DFT results

Calculations on the (101) surface of HfAs2 (space group Pnma) with r2SCAN+rVV10 yield a work function of 4.19 eV.
Calculations on CsIOF4 (space group Pnma) with DD-r2SCANH with spin-orbit coupling yield an offset of the lowest direct gap above the band gap computed with DD-r²SCANH of 0.00 eV.
With Boltzmann equation in r2SCAN+rVV10, we obtain for rhombohedral Ge$_3$Te$_4$ (space group R-3m) a Wigner coherence term as a fraction of the total lattice thermal conductivity at 300 K (r2SCAN, Boltzmann transport) of 8.85 % and a ⟨Γ/ω⟩ (phonon BTE, r2SCAN, 300 K) of 2.59 %.
With r2SCAN+rVV10, we obtain for orthorhombic ZnMg$_2$SeS$_2$ (space group Cmc2$_1$) a mean atomic volume of 22.5 A^3/atom.
Calculations on monoclinic KCaSiO$_4$H (space group P2$_1$) (gap: HSE06, wavelength: 589, thickness: 500) with r2SCAN with spin-orbit coupling, by independent particles and with the shift to HSE06's gap, at long wavelengths yield a static refractive index (independent-particle approximation with spin-orbit coupling) of 1.616 and a long-wavelength birefringence in the independent-particle approximation with spin-orbit coupling of 0.017.
With strained cells' levels (r2SCAN, without spin-orbit coupling), we obtain for triclinic ordered Ba$_{0.75}$Sr$_{0.25}$MoO$_4$ (space group P1) an electron DP constant of 0.8 eV.
With r2SCAN, we obtain for tetragonal FeTi$_5$Sb$_2$ (space group I4/mcm) a shear modulus of elasticity of 60 GPa and an elastic modulus of 155 GPa.
Calculations on tetragonal AuKSe$_2$ (space group P4/mbm) with r2SCAN+rVV10 yield a shear modulus of elasticity of 14 GPa and an elastic modulus of 36 GPa.
Calculations on trigonal Eu$_3$Si$_6$O$_9$N$_4$ (space group P3) with HSE06 yield a Λ$_{50}$ at 300 K (phonon BTE, HSE06) of 18.2 nm and a four-phonon scattering fraction for heat-carrying phonons at 300 K (BTE, HSE06) of 8.4 %.
Calculations on tetragonal Sr$_3$GeO$_5$ (space group I4/mcm) with r2SCAN0 yield a formation energy per atom of -2.78 eV/atom.
Calculations on monoclinic Ga$_3$Co$_7$ (space group C2/m) with r2SCAN yield a net magnetic moment μ of 1.08 μB per atom.
With TASK, we obtain for rhombohedral ordered Mg$_{0.8}$Zn$_{0.2}$Se (space group R3m) a TASK-calculated energy separation between the lowest direct gap and the fundamental gap of 0.00 eV.